Computed values

Pb6S2SeTe3 in Pmmm by r2SCAN meta-GGA (remark: doubtful: the cell and its end members may not have kept one structure) → Pb2TeSe–Pb2TeS mixing energy (Pmmm endmembers as reference) 7.17 meV per atom